{"compound": "beta-BiI", "space_group": "C2/m", "method": "r²SCAN+rVV10", "density ρ [g/cm3]": 6.89, "signed distance to the hull of all other phases (positive above) [meV atom⁻¹]": 12, "cohesive energy [eV atom⁻¹]": 2.33}
{"compound": "U2Cu2As3O", "space_group": "P4/nmm", "method": "r²SCAN+rVV10", "density ρ [g/cm3]": 10.16, "signed distance to the hull of all other phases (positive above) [meV atom⁻¹]": -18, "cohesive energy [eV atom⁻¹]": 5.28, "density of states at the Fermi energy [per eV per atom]": 0.48}
{"compound": "Ba₂Ca₂Bi₂O", "space_group": "I4/mmm", "method": "r²SCAN+rVV10", "density ρ [g/cm3]": 6.04, "signed distance to the hull of all other phases (positive above) [meV atom⁻¹]": -37, "cohesive energy [eV atom⁻¹]": 4.21}
{"compound": "AuCd-type MoIr", "method": "r2SCAN meta-GGA", "density ρ [g/cm3]": 16.24, "signed distance to the hull of all other phases (positive above) [meV atom⁻¹]": -69, "cohesive energy [eV atom⁻¹]": 6.72, "density of states at the Fermi energy [per eV per atom]": 0.65}
{"compound": "MgIr₂Ga₄", "space_group": "P4/mmm", "method": "r2SCAN meta-GGA", "density ρ [g/cm3]": 10.38, "cohesive energy [eV atom⁻¹]": 4.31, "density of states at the Fermi energy [per eV per atom]": 0.397}
{"compound": "Na₃CuSeCl₂", "space_group": "P4/nmm", "method": "r²SCAN+rVV10", "density ρ [g/cm3]": 3.28, "signed distance to the hull of all other phases (positive above) [meV atom⁻¹]": 26, "cohesive energy [eV atom⁻¹]": 3.36}
{"compound": "Ba₂LaVO₆", "space_group": "Cmc2₁", "method": "r2SCAN meta-GGA", "density ρ [g/cm3]": 5.06, "signed distance to the hull of all other phases (positive above) [meV atom⁻¹]": 39, "cohesive energy [eV atom⁻¹]": 6.18}
{"compound": "KFeTi2O6", "space_group": "Imm2", "method": "r2SCAN meta-GGA", "density ρ [g/cm3]": 3.61, "cohesive energy [eV atom⁻¹]": 5.94}
{"compound": "CsBaUZrO₆", "space_group": "P-42₁m", "method": "r2SCAN meta-GGA", "density ρ [g/cm3]": 7.24, "signed distance to the hull of all other phases (positive above) [meV atom⁻¹]": 47, "cohesive energy [eV atom⁻¹]": 6.40}
{"compound": "YMn2Ge2", "space_group": "I4/mmm", "method": "r2SCAN meta-GGA", "density ρ [g/cm3]": 6.32, "cohesive energy [eV atom⁻¹]": 4.25, "density of states at the Fermi energy [per eV per atom]": 0.55, "lab value": "density 6.63 g/cm³ (ThCr2Si2 type, powder, 293 K, from lattice constants, neutron diffraction)"}
{"compound": "Dy₃Pt₅Al", "space_group": "P-62m", "method": "DFT (PBE)", "density ρ [g/cm3]": 14.20, "signed distance to the hull of all other phases (positive above) [meV atom⁻¹]": 21, "density of states at the Fermi energy [per eV per atom]": 0.46}
{"compound": "Cd₃Te₄", "space_group": "R-3m", "method": "r²SCAN+rVV10", "density ρ [g/cm3]": 5.81, "signed distance to the hull of all other phases (positive above) [meV atom⁻¹]": 185, "cohesive energy [eV atom⁻¹]": 2.26, "density of states at the Fermi energy [per eV per atom]": 0.29}
{"compound": "NbIrAl", "space_group": "Cmcm", "method": "r2SCAN meta-GGA", "density ρ [g/cm3]": 11.21, "signed distance to the hull of all other phases (positive above) [meV atom⁻¹]": 87, "cohesive energy [eV atom⁻¹]": 6.40, "density of states at the Fermi energy [per eV per atom]": 0.71}
{"compound": "VMoF₆", "space_group": "Imma", "method": "r²SCAN+U", "density ρ [g/cm3]": 2.84, "signed distance to the hull of all other phases (positive above) [meV atom⁻¹]": 25}
{"compound": "KNiO₂", "space_group": "Pmmn", "method": "r²SCAN+rVV10", "density ρ [g/cm3]": 3.92, "cohesive energy [eV atom⁻¹]": 4.12}
{"compound": "Tl₃CoCl₅", "space_group": "I4/mcm", "method": "DFT (PBE)", "density ρ [g/cm3]": 5.22, "signed distance to the hull of all other phases (positive above) [meV atom⁻¹]": 8, "cohesive energy [eV atom⁻¹]": 2.95}
{"compound": "KAgO₂", "space_group": "Cmcm", "method": "DFT-LDA", "density ρ [g/cm3]": 4.33}
{"compound": "Ca2CoNiGe4", "space_group": "P21/m", "method": "r2SCAN meta-GGA", "density ρ [g/cm3]": 5.58, "signed distance to the hull of all other phases (positive above) [meV atom⁻¹]": 19, "cohesive energy [eV atom⁻¹]": 4.13, "density of states at the Fermi energy [per eV per atom]": 0.47}
{"compound": "V₃Cr₂OsSi₂", "space_group": "Pmm2", "system": "spin-restricted", "method": "r2SCAN meta-GGA", "density ρ [g/cm3]": 8.50, "cohesive energy [eV atom⁻¹]": 5.24, "density of states at the Fermi energy [per eV per atom]": 0.60}
{"compound": "Cs2Pd", "space_group": "P63/mmc", "method": "r²SCAN+rVV10", "density ρ [g/cm3]": 5.33, "signed distance to the hull of all other phases (positive above) [meV atom⁻¹]": 61, "cohesive energy [eV atom⁻¹]": 1.95}
{"compound": "BaCu₂O₂", "space_group": "I4₁/amd", "method": "r2SCAN meta-GGA", "density ρ [g/cm3]": 5.98, "cohesive energy [eV atom⁻¹]": 4.60}
{"compound": "Sr₄MgCrO₄(CO₃)₂", "space_group": "C2", "method": "r²SCAN+U+rVV10", "density ρ [g/cm3]": 4.44, "signed distance to the hull of all other phases (positive above) [meV atom⁻¹]": 70}
{"compound": "Sc₂TaReC₄", "space_group": "Immm", "method": "DFT (PBE)", "density ρ [g/cm3]": 9.18, "signed distance to the hull of all other phases (positive above) [meV atom⁻¹]": 193, "cohesive energy [eV atom⁻¹]": 7.26, "density of states at the Fermi energy [per eV per atom]": 0.27}
{"compound": "V₂F₉", "space_group": "P1", "method": "r2SCAN meta-GGA", "density ρ [g/cm3]": 3.20, "signed distance to the hull of all other phases (positive above) [meV atom⁻¹]": 15, "cohesive energy [eV atom⁻¹]": 4.56}